Relaxed structures from a DFT study of AlH(N(CH3)2) adsorbed on Al-terminated Ni2Al3(10-11)

They can include metastable forms and reference structures, such as a clean host or a free molecule. Learned potentials proposed many of the starting structures, and made any amorphous part.

A slab (Al61C2H7NNi30), relaxed in rev-vdW-DF2 with the first 50 atoms held:
101
Lattice="11.7163 0 0 -5.5533 10.3166 0 0 0 25" pbc="T T F"
Al 5.361 1.13 6
Al 1.908 3.193 6
Al -1.546 5.256 6
Al 6.716 7.32 6
Al 3.262 9.383 6
Al 2.685 0.572 6.107
Al 8.154 1.882 6.054
Al -0.769 2.635 6.107
Al 4.7 3.946 6.054
Al 7.493 4.698 6.107
Al 1.246 6.009 6.054
Al 4.039 6.762 6.107
Al -2.208 8.072 6.054
Al 0.585 8.825 6.107
Al 6.055 10.136 6.054
Ni 9.837 0.777 7.418
Ni 6.383 2.841 7.418
Ni 2.929 4.904 7.418
Ni -0.524 6.967 7.418
Ni -3.978 9.031 7.418
Ni 7.162 0.221 7.528
Ni 3.708 2.284 7.528
Ni 0.254 4.348 7.528
Ni -3.2 6.411 7.528
Ni 5.063 8.474 7.528
Al 2.598 0.427 8.839
Al -0.856 2.49 8.839
Al 7.407 4.553 8.839
Al 3.953 6.617 8.839
Al 0.499 8.68 8.839
Al 5.391 1.179 8.892
Al 8.184 1.932 8.946
Al 1.937 3.243 8.892
Al 4.73 3.995 8.946
Al -1.517 5.306 8.892
Al 1.276 6.059 8.946
Al 6.746 7.369 8.892
Al -2.178 8.122 8.946
Al 3.292 9.433 8.892
Al 6.085 10.185 8.946
Ni 7.074 0.074 10.257
Ni 3.62 2.138 10.257
Ni 0.166 4.201 10.257
Ni -3.287 6.264 10.257
Ni 4.975 8.328 10.257
Ni 0.945 1.582 10.366
Ni 9.207 3.645 10.366
Ni 5.753 5.708 10.366
Ni 2.299 7.771 10.366
Ni -1.155 9.835 10.366
Al 8.088 1.806 11.637
Al 1.211 5.914 11.637
Al -2.263 7.985 11.635
Al 6.005 10.045 11.635
Al 2.62 0.463 11.723
Al -0.848 2.505 11.697
Al 4.638 3.841 11.693
Al 7.411 4.558 11.699
Al 3.954 6.623 11.699
Al 0.508 8.694 11.696
Al 5.412 1.211 11.81
Al 1.955 3.276 11.81
Al -1.489 5.346 11.765
Al 6.764 7.401 11.773
Al 3.313 9.476 11.765
Ni 0.837 1.389 13.156
Ni 9.123 3.46 13.181
Ni 5.658 5.549 13.178
Ni 2.176 7.61 13.181
Ni -1.273 9.648 13.157
Ni 9.874 0.87 13.258
Ni 6.402 2.95 13.288
Ni 3.017 4.971 13.289
Ni -0.461 7.043 13.258
Ni -3.942 9.092 13.258
Al 7.965 1.627 14.394
Al -0.697 2.69 14.449
Al 7.571 4.78 14.428
Al 1.111 5.722 14.394
Al 4.074 6.869 14.428
Al -2.359 7.789 14.408
Al 0.6 8.915 14.449
Al 5.877 9.869 14.408
Al 2.663 0.536 14.498
Al -1.523 5.225 14.464
Al 6.705 7.302 14.488
Al 3.223 9.389 14.464
Al 5.294 1.125 14.553
Al 1.935 3.132 14.554
Al 4.684 3.917 14.677
Al 3.584 2.085 16.486
N 4.611 3.793 16.651
H 6.494 2.831 16.871
H 2.873 5 16.866
C 5.891 3.604 17.368
H 6.466 4.548 17.39
C 3.839 4.833 17.365
H 4.4 5.787 17.389
H 3.297 1.612 17.993
H 5.706 3.287 18.41
H 3.644 4.521 18.406

A slab (Al61C2H7NNi30), relaxed in rev-vdW-DF2 with the first 50 atoms held:
101
Lattice="11.7163 0 0 -5.5533 10.3166 0 0 0 25" pbc="T T F"
Al 5.361 1.13 6
Al 1.908 3.193 6
Al -1.546 5.256 6
Al 6.716 7.32 6
Al 3.262 9.383 6
Al 2.685 0.572 6.107
Al 8.154 1.882 6.054
Al -0.769 2.635 6.107
Al 4.7 3.946 6.054
Al 7.493 4.698 6.107
Al 1.246 6.009 6.054
Al 4.039 6.762 6.107
Al -2.208 8.072 6.054
Al 0.585 8.825 6.107
Al 6.055 10.136 6.054
Ni 9.837 0.777 7.418
Ni 6.383 2.841 7.418
Ni 2.929 4.904 7.418
Ni -0.524 6.967 7.418
Ni -3.978 9.031 7.418
Ni 7.162 0.221 7.528
Ni 3.708 2.284 7.528
Ni 0.254 4.348 7.528
Ni -3.2 6.411 7.528
Ni 5.063 8.474 7.528
Al 2.598 0.427 8.839
Al -0.856 2.49 8.839
Al 7.407 4.553 8.839
Al 3.953 6.617 8.839
Al 0.499 8.68 8.839
Al 5.391 1.179 8.892
Al 8.184 1.932 8.946
Al 1.937 3.243 8.892
Al 4.73 3.995 8.946
Al -1.517 5.306 8.892
Al 1.276 6.059 8.946
Al 6.746 7.369 8.892
Al -2.178 8.122 8.946
Al 3.292 9.433 8.892
Al 6.085 10.185 8.946
Ni 7.074 0.074 10.257
Ni 3.62 2.138 10.257
Ni 0.166 4.201 10.257
Ni -3.287 6.264 10.257
Ni 4.975 8.328 10.257
Ni 0.945 1.582 10.366
Ni 9.207 3.645 10.366
Ni 5.753 5.708 10.366
Ni 2.299 7.771 10.366
Ni -1.155 9.835 10.366
Al 8.106 1.798 11.63
Al 4.642 3.867 11.644
Al 6.013 10.05 11.638
Al 2.623 0.457 11.726
Al -0.84 2.519 11.707
Al 7.424 4.578 11.706
Al -1.483 5.366 11.741
Al 1.177 5.92 11.709
Al 3.955 6.637 11.709
Al -2.257 7.973 11.696
Al 0.502 8.677 11.711
Al 3.326 9.473 11.749
Al 5.417 1.229 11.751
Al 1.966 3.29 11.759
Al 6.762 7.413 11.759
Ni 9.905 0.87 13.248
Ni 0.841 1.401 13.182
Ni 9.079 3.432 13.187
Ni 5.652 5.528 13.164
Ni 2.2 7.588 13.221
Ni -1.259 9.661 13.197
Ni 6.428 2.946 13.258
Ni 2.942 5.008 13.306
Ni -3.925 9.104 13.258
Ni -0.45 7.078 13.36
Al 5.269 1.184 14.434
Al 7.933 1.522 14.379
Al 1.888 3.176 14.442
Al 4.543 3.736 14.426
Al -1.563 5.229 14.382
Al 4.107 6.819 14.447
Al 3.342 9.35 14.424
Al 5.928 9.887 14.422
Al 2.694 0.602 14.506
Al -0.727 2.713 14.451
Al 7.545 4.78 14.459
Al 6.714 7.293 14.455
Al 0.702 9.015 14.458
Al -2.399 7.883 14.593
Al 1.152 5.82 14.691
H 0.465 8.787 16.169
Al -0.599 7.43 16.317
N 0.906 6.17 16.676
H 2.396 7.688 16.812
H -0.414 4.541 17.065
H 2.896 6.087 17.435
C 2.055 6.801 17.362
H 1.281 4.246 17.527
C 0.483 5.009 17.494
H 1.778 7.11 18.387
H 0.26 5.332 18.527

A slab (Al61C2H7NNi30), relaxed in rev-vdW-DF2 with the first 50 atoms held:
101
Lattice="11.7163 0 0 -5.5533 10.3166 0 0 0 25" pbc="T T F"
Al 5.361 1.13 6
Al 1.908 3.193 6
Al -1.546 5.256 6
Al 6.716 7.32 6
Al 3.262 9.383 6
Al 2.685 0.572 6.107
Al 8.154 1.882 6.054
Al -0.769 2.635 6.107
Al 4.7 3.946 6.054
Al 7.493 4.698 6.107
Al 1.246 6.009 6.054
Al 4.039 6.762 6.107
Al -2.208 8.072 6.054
Al 0.585 8.825 6.107
Al 6.055 10.136 6.054
Ni 9.837 0.777 7.418
Ni 6.383 2.841 7.418
Ni 2.929 4.904 7.418
Ni -0.524 6.967 7.418
Ni -3.978 9.031 7.418
Ni 7.162 0.221 7.528
Ni 3.708 2.284 7.528
Ni 0.254 4.348 7.528
Ni -3.2 6.411 7.528
Ni 5.063 8.474 7.528
Al 2.598 0.427 8.839
Al -0.856 2.49 8.839
Al 7.407 4.553 8.839
Al 3.953 6.617 8.839
Al 0.499 8.68 8.839
Al 5.391 1.179 8.892
Al 8.184 1.932 8.946
Al 1.937 3.243 8.892
Al 4.73 3.995 8.946
Al -1.517 5.306 8.892
Al 1.276 6.059 8.946
Al 6.746 7.369 8.892
Al -2.178 8.122 8.946
Al 3.292 9.433 8.892
Al 6.085 10.185 8.946
Ni 7.074 0.074 10.257
Ni 3.62 2.138 10.257
Ni 0.166 4.201 10.257
Ni -3.287 6.264 10.257
Ni 4.975 8.328 10.257
Ni 0.945 1.582 10.366
Ni 9.207 3.645 10.366
Ni 5.753 5.708 10.366
Ni 2.299 7.771 10.366
Ni -1.155 9.835 10.366
Al 8.102 1.8 11.63
Al 4.644 3.869 11.638
Al 6.013 10.046 11.644
Al 2.615 0.438 11.709
Al 5.411 1.23 11.749
Al -0.842 2.518 11.706
Al 7.424 4.581 11.707
Al -1.48 5.364 11.742
Al 1.183 5.918 11.696
Al 3.968 6.654 11.726
Al -2.253 7.969 11.709
Al 0.494 8.681 11.711
Al 1.968 3.278 11.759
Al 6.773 7.417 11.759
Al 3.323 9.479 11.751
Ni 0.835 1.406 13.164
Ni 6.433 2.945 13.249
Ni 9.081 3.431 13.187
Ni 5.644 5.531 13.182
Ni 2.195 7.597 13.197
Ni -1.268 9.66 13.221
Ni 9.909 0.866 13.257
Ni 2.969 4.986 13.258
Ni -3.892 9.091 13.306
Ni -0.463 7.085 13.361
Al 2.704 0.659 14.446
Al 5.296 1.184 14.425
Al 7.942 1.517 14.379
Al 4.541 3.715 14.421
Al -1.561 5.227 14.382
Al 6.71 7.294 14.443
Al 3.354 9.328 14.433
Al 5.945 9.898 14.425
Al -0.722 2.718 14.46
Al 1.884 3.18 14.454
Al 7.542 4.773 14.45
Al 4.062 6.784 14.506
Al 0.698 9.016 14.459
Al 1.171 5.752 14.593
Al -2.329 7.9 14.692
H 0.609 8.701 16.172
Al -0.082 7.12 16.318
N -1.904 7.846 16.678
H -1.279 9.88 16.819
H -2.713 5.91 17.063
C -1.899 9.157 17.365
H -2.927 9.556 17.434
C -2.727 6.92 17.493
H -3.778 7.26 17.524
H -1.499 9.059 18.391
H -2.34 6.876 18.526

A slab (Al61C2H7NNi30), relaxed in rev-vdW-DF2 with the first 50 atoms held:
101
Lattice="11.7163 0 0 -5.5533 10.3166 0 0 0 25" pbc="T T F"
Al 5.361 1.13 6
Al 1.908 3.193 6
Al -1.546 5.256 6
Al 6.716 7.32 6
Al 3.262 9.383 6
Al 2.685 0.572 6.107
Al 8.154 1.882 6.054
Al -0.769 2.635 6.107
Al 4.7 3.946 6.054
Al 7.493 4.698 6.107
Al 1.246 6.009 6.054
Al 4.039 6.762 6.107
Al -2.208 8.072 6.054
Al 0.585 8.825 6.107
Al 6.055 10.136 6.054
Ni 9.837 0.777 7.418
Ni 6.383 2.841 7.418
Ni 2.929 4.904 7.418
Ni -0.524 6.967 7.418
Ni -3.978 9.031 7.418
Ni 7.162 0.221 7.528
Ni 3.708 2.284 7.528
Ni 0.254 4.348 7.528
Ni -3.2 6.411 7.528
Ni 5.063 8.474 7.528
Al 2.598 0.427 8.839
Al -0.856 2.49 8.839
Al 7.407 4.553 8.839
Al 3.953 6.617 8.839
Al 0.499 8.68 8.839
Al 5.391 1.179 8.892
Al 8.184 1.932 8.946
Al 1.937 3.243 8.892
Al 4.73 3.995 8.946
Al -1.517 5.306 8.892
Al 1.276 6.059 8.946
Al 6.746 7.369 8.892
Al -2.178 8.122 8.946
Al 3.292 9.433 8.892
Al 6.085 10.185 8.946
Ni 7.074 0.074 10.257
Ni 3.62 2.138 10.257
Ni 0.166 4.201 10.257
Ni -3.287 6.264 10.257
Ni 4.975 8.328 10.257
Ni 0.945 1.582 10.366
Ni 9.207 3.645 10.366
Ni 5.753 5.708 10.366
Ni 2.299 7.771 10.366
Ni -1.155 9.835 10.366
Al 8.092 1.803 11.638
Al 1.194 5.917 11.634
Al -2.257 8.002 11.645
Al 6.008 10.044 11.628
Al -0.84 2.517 11.702
Al 1.964 3.291 11.747
Al 4.649 3.834 11.698
Al 7.407 4.556 11.708
Al 3.969 6.632 11.694
Al 0.501 8.692 11.697
Al 2.637 0.483 11.767
Al 5.414 1.207 11.828
Al -1.498 5.352 11.759
Al 6.77 7.401 11.766
Al 3.315 9.474 11.761
Ni 0.833 1.392 13.147
Ni 2.201 7.586 13.149
Ni 9.89 0.857 13.233
Ni 9.116 3.47 13.172
Ni 2.989 4.99 13.215
Ni 5.645 5.535 13.198
Ni 6.409 2.917 13.306
Ni -0.472 7.031 13.252
Ni -3.942 9.098 13.254
Ni -1.263 9.673 13.257
Al 8.031 1.651 14.396
Al 1.901 3.175 14.43
Al 1.131 5.752 14.418
Al -2.374 7.775 14.408
Al 0.635 8.839 14.422
Al 5.887 9.881 14.416
Al -0.722 2.658 14.467
Al 7.55 4.763 14.452
Al -1.512 5.208 14.46
Al 4.054 6.824 14.464
Al 6.687 7.305 14.467
Al 3.227 9.381 14.464
Al 2.599 0.53 14.603
Al 4.587 3.829 14.597
Al 5.419 1.083 14.668
Al 3.56 2.191 16.47
N 5.231 1.16 16.678
H 6.463 2.878 16.904
H -1.302 9.6 16.867
H 7.229 1.336 17.409
C 6.283 1.909 17.395
H 0.413 9.606 17.398
C -0.525 10.192 17.376
H 3.003 2.587 17.921
H 4.703 0.047 18.417
H 5.98 2.101 18.439

A slab (Al61C2H7NNi30), relaxed in rev-vdW-DF2 with the first 50 atoms held:
101
Lattice="11.7163 0 0 -5.5533 10.3166 0 0 0 25" pbc="T T F"
Al 5.361 1.13 6
Al 1.908 3.193 6
Al -1.546 5.256 6
Al 6.716 7.32 6
Al 3.262 9.383 6
Al 2.685 0.572 6.107
Al 8.154 1.882 6.054
Al -0.769 2.635 6.107
Al 4.7 3.946 6.054
Al 7.493 4.698 6.107
Al 1.246 6.009 6.054
Al 4.039 6.762 6.107
Al -2.208 8.072 6.054
Al 0.585 8.825 6.107
Al 6.055 10.136 6.054
Ni 9.837 0.777 7.418
Ni 6.383 2.841 7.418
Ni 2.929 4.904 7.418
Ni -0.524 6.967 7.418
Ni -3.978 9.031 7.418
Ni 7.162 0.221 7.528
Ni 3.708 2.284 7.528
Ni 0.254 4.348 7.528
Ni -3.2 6.411 7.528
Ni 5.063 8.474 7.528
Al 2.598 0.427 8.839
Al -0.856 2.49 8.839
Al 7.407 4.553 8.839
Al 3.953 6.617 8.839
Al 0.499 8.68 8.839
Al 5.391 1.179 8.892
Al 8.184 1.932 8.946
Al 1.937 3.243 8.892
Al 4.73 3.995 8.946
Al -1.517 5.306 8.892
Al 1.276 6.059 8.946
Al 6.746 7.369 8.892
Al -2.178 8.122 8.946
Al 3.292 9.433 8.892
Al 6.085 10.185 8.946
Ni 7.074 0.074 10.257
Ni 3.62 2.138 10.257
Ni 0.166 4.201 10.257
Ni -3.287 6.264 10.257
Ni 4.975 8.328 10.257
Ni 0.945 1.582 10.366
Ni 9.207 3.645 10.366
Ni 5.753 5.708 10.366
Ni 2.299 7.771 10.366
Ni -1.155 9.835 10.366
Al 8.123 1.796 11.637
Al 4.654 3.86 11.643
Al 1.191 5.932 11.634
Al -2.267 8 11.634
Al 2.601 0.448 11.728
Al -0.824 2.515 11.75
Al 1.961 3.293 11.749
Al 7.421 4.583 11.71
Al 3.975 6.651 11.712
Al 6.778 7.416 11.743
Al 0.515 8.712 11.709
Al 3.318 9.481 11.746
Al 5.998 10.046 11.697
Al 5.428 1.219 11.758
Al -1.499 5.354 11.762
Ni 6.449 2.925 13.242
Ni 9.092 3.47 13.179
Ni 2.989 5.011 13.246
Ni 5.633 5.506 13.207
Ni -0.486 7.064 13.232
Ni 2.181 7.582 13.183
Ni -1.261 9.651 13.189
Ni 9.914 0.833 13.291
Ni 0.838 1.372 13.291
Ni -3.966 9.122 13.276
Al 8.012 1.621 14.403
Al 1.9 3.246 14.441
Al 4.526 3.626 14.411
Al 1.061 5.75 14.401
Al 6.697 7.293 14.41
Al -2.384 7.8 14.389
Al 3.233 9.356 14.417
Al 2.767 0.589 14.524
Al 5.386 1.106 14.451
Al -0.782 2.715 14.534
Al 7.535 4.761 14.47
Al -1.55 5.247 14.463
Al 4.074 6.835 14.475
Al 0.609 8.871 14.475
Al 5.892 9.864 14.67
H 2.464 0.673 16.243
Al 0.947 1.6 16.328
N 6.099 10.23 16.641
H 9.829 0.989 16.883
H -3.928 8.957 16.892
C 10.388 0.175 17.366
C -4.872 9.2 17.397
H 4.2 9.588 17.374
H 6.243 8.277 17.477
H 10.597 0.468 18.41
H -4.643 9.558 18.417
